DFT results

Sr3GeO [Imma], neutral O interstitial, 30-atom cell
functional: HSE06
calculated largest Eg near the Fermi energy: 0.861 eV
calculated gap between the highest occupied and lowest unoccupied levels: 0.861 eV

Nb3Ru4Ga [R-3m], neutral Nb vacancy (14-fold site), 32-atom cell
functional: BLYP
density of states within about 0.4 eV of the Fermi energy: 0.651 states/eV per atom

PdNi2Au3Sn6 [P-3m1], (10-10) surface, 3.6 Å film
functional: PBEsol
density of states within about 0.2 eV of the Fermi energy: 0.607 states/eV per atom

Pt3TeS5, sheet
functional: HSE06
unit-cell edge length a: 3.588 angstrom
lattice parameter b: 18.66 angstrom
z_max − z_min of the atomic positions: 2.865 angstrom

Hf3Nb2C3N2 [I4/mmm], (001) surface, 11.3 Å film
functional: PBEsol
work function φ: 3.6 eV

lithium hexafluorosilicate (Li2SiF6) [P321]
functional: PBEsol
atomic volume: 10 A^3/atom

Sn4Au, (001) slab, ~10 Å thick, outermost Sn replaced by Sb
functional: optB86b-vdW
work function φ: 4.4 eV

SrBa2B2O6 [C2/m]
functional: SevenNet-l3i5+D3(BJ) (machine-learned potential)
modulus of rigidity (Hill average): 33.89 GPa
VRH-averaged elastic modulus E: 88.77 GPa
ν (Hill average): 0.310
polycrystalline longitudinal elastic wave velocity vl: 5.020 km s⁻¹
shear sound speed (polycrystalline): 2.636 km s⁻¹
elastic Debye temperature θD: 357.1 K

Zn3Cd2SSe4(100) surface [C2], t_film = 18.2 Å
functional: r2SCAN
surface formation energy: 0.8 J m-2

Cu4PdY5(110) surface [P4/mmm], t_film = 4.9 Å
functional: r2SCAN
average nearest-neighbor distance ⟨dNN⟩: 2.744 angstrom
film thickness (nucleus to nucleus): 2.576 angstrom
separation of the closest pair of atoms: 2.724 angstrom

ScFeIrRh [F-43m], (110) surface, 4.4 Å film
functional: PBEsol
surface formation energy: 1.7 J m-2

Ag8Y3(110) surface [C2/m], t_film = 7.6 Å
functional: HSE06
remark: doubtful: the cells may differ in a second way, such as a distortion that only some of them made, so their differences needn't come from the stated change
work function φ: 3.7 eV